Computed values

Q: What does r²SCAN+U and HSE06 give for perovskite erbium orthoferrite?
A: The static dielectric constant κ is 23.6.

Q: What does DFT-r2SCAN give for DyMoO4Br (space group P-1)?
A: The static dielectric constant κ is 10.8.

Q: What does r²SCAN+U and PBEsol+U give for PdCrSbO6 (space group P42nm, #102)?
A: The static dielectric constant κ is 13.9.

Q: What does DFT-r2SCAN give for mercury beryllium selenide (HgBeSe2) (space group Pna21, #33)?
A: The static dielectric constant κ is 14.0.

Task: estimate the r²SCAN and HSE06 result for calcium platinum iridium oxide (CaPtIrO6) (space group P-31c, #163).
Answer: static dielectric constant κ 14.4

Task: estimate the r²SCAN and PBEsol+U result for Zn2AlCr3Se8 (space group R-3m).
Answer: static dielectric constant κ 13.9

Q: What does r²SCAN and r²SCAN+rVV10 give for Ba2Ag2SeS2 (space group C2/m, #12)?
A: The static dielectric constant κ is 11.8.

Task: estimate the r²SCAN+U and HSE06 result for BaCo2(PO4)2 (space group R-3).
Answer: static dielectric constant κ 9.5

Task: estimate the r²SCAN and r²SCAN+rVV10 result for barium disulfide (space group C2/c, #15).
Answer: static dielectric constant κ 9.2

Q: What does DFT-r2SCAN give for BaAl4Sb2O12 (space group I4/m, #87)?
A: The static dielectric constant κ is 11.1.

Task: estimate the r²SCAN+rVV10 and HSE06 result for C6H8CoO4 (space group C2/c, #15).
Answer: static dielectric constant κ 4.7

Q: What does r²SCAN and r²SCAN+rVV10 give for Ba4SbPO (space group I4mm)?
A: The static dielectric constant κ is 32.2.